First-principles data

## hexagonal Ga₃ZnTi₃Ge₂ (space group P-62m, no. 189)
DFT (r2SCAN) results
density ρ: 6.685 g/cm^3
mean distance to the closest neighbouring atom: 2.534 Å
unit cell dimension a: 6.690 Å
c: 3.610 Å
average distance from the Ti site to its 11 nearest neighbors: 2.833 Å

## hexagonal Ir₃Fe (space group P6₃/mmc, no. 194)
DFT (r2SCAN) results
remark: not the ground state
density ρ: 19.06 g/cm^3
mean distance to the closest neighbouring atom: 2.663 Å
unit cell dimension a: 5.415 Å
c: 4.339 Å
average distance between Fe and its 12 nearest neighbours: 2.685 Å
experiment: Ir3Fe (chengdeite, Pm-3m): density = 19.3 g/cm³ (X-ray density)

## orthorhombic CoSi (cobalt monosilicide) (space group Immm, no. 71)
DFT-PBEsol results
density ρ: 6.344 g/cm^3
mean distance to the closest neighbouring atom: 2.301 Å
unit cell dimension a: 2.825 Å
cell length b: 4.896 Å
c: 6.589 Å
average distance from the Co site to its 6 nearest neighbors: 2.304 Å
experiment: CoSi (P213): density = 6.56 g/cm³ (300 K)

## rhombohedral YInO₂ (space group R-3m, no. 166)
DFT (r2SCAN) results
density ρ: 5.877 g/cm^3
mean distance to the closest neighbouring atom: 2.220 Å
unit cell dimension a: 3.443 Å
c: 19.46 Å
average distance from the Y site to its 2 nearest neighbors: 2.213 Å

## hexagonal Rh₂Ti (space group P6₃/mmc, no. 194)
DFT (r2SCAN) results
density ρ: 9.865 g/cm^3
mean distance to the closest neighbouring atom: 2.544 Å
unit cell dimension a: 4.292 Å
c: 5.354 Å
average distance from the Ti site to its 11 nearest neighbors: 2.699 Å

## tetragonal HfSn₂O₄ (space group P4₂/mbc, no. 135)
DFT (r2SCAN) results
density ρ: 6.615 g/cm^3
mean distance to the closest neighbouring atom: 2.103 Å
unit cell dimension a: 8.765 Å
c: 6.273 Å
average distance from the Hf site to its 6 nearest neighbors: 2.092 Å

## monoclinic MnCaBr₄Cl₂ (space group C2, no. 5)
r2SCAN+rVV10 results
density ρ: 3.570 g/cm^3
mean distance to the closest neighbouring atom: 2.423 Å
unit cell dimension a: 6.719 Å
cell length b: 11.59 Å
c: 6.207 Å
∠(a, c) of the conventional cell: 110.9 °

## orthorhombic In₂Pd₃Au (space group Amm2, no. 38)
DFT (r2SCAN) results
density ρ: 12.14 g/cm^3
mean distance to the closest neighbouring atom: 2.775 Å
unit cell dimension a: 4.272 Å
cell length b: 3.649 Å
c: 13.09 Å
average distance from the Pd site to its 12 nearest neighbors: 2.906 Å

## rhombohedral NiSrBr₆ (space group R-3m, no. 166)
DFT (r2SCAN) results
density ρ: 4.261 g/cm^3
mean distance to the closest neighbouring atom: 2.495 Å
unit cell dimension a: 10.58 Å
c: 7.547 Å
average distance from the Sr site to its 14 nearest neighbors: 3.642 Å

## orthorhombic Fe₃Ru₃Ti₂HfGe₃ (space group Imm2, no. 44)
DFT (r2SCAN) results
density ρ: 10.01 g/cm^3
mean distance to the closest neighbouring atom: 2.553 Å
unit cell dimension a: 4.221 Å
cell length b: 12.66 Å
c: 5.976 Å
average distance between Ti and its 8 nearest neighbours: 2.568 Å

## monoclinic Hg₃GeSe₄ (space group C2, no. 5)
rVV10 results
density ρ: 7.180 g/cm^3
mean distance to the closest neighbouring atom: 2.604 Å
unit cell dimension a: 11.25 Å
cell length b: 6.557 Å
c: 7.557 Å
∠(a, c) of the conventional cell: 124.8 °

## monoclinic Al₂Ga₂N₃Sb (space group Cm, no. 8)
DFT (r2SCAN) results
density ρ: 4.861 g/cm^3
mean distance to the closest neighbouring atom: 1.983 Å
unit cell dimension a: 11.64 Å
cell length b: 3.287 Å
c: 6.498 Å
∠(a, c) of the conventional cell: 101.0 °